Calculated properties

Li3GeBO5 (space group No. 33); HSE06; theoretical bandgap: 6.70 eV
lithium hexafluorobismuthate (space group No. 148); HSE06+D3; ΔE_f: -2.18 eV atom⁻¹
Sr2FeTiO6 (space group No. 123); r2SCAN+U; bulk elastic modulus: 176 GPa
SrHgTe2 (space group No. 58); r2SCAN; volume: 38.8 Å^3/atom
Cd2Zn2Ti9N8 (space group P-3m1); r2SCAN; volume: 11.4 Å^3/atom
Zn3Ga4Al3Ge3N13 (space group No. 4); r2SCAN; modulus of rigidity: 113 GPa; modulus of elasticity: 283 GPa
CaPdCu4 (space group F-43m), (331) surface; r2SCAN; E_surf: 1.39 J m⁻²
Nb4PtZn2(221) surface (space group No. 65); r2SCAN; electron work function: 4.17 eV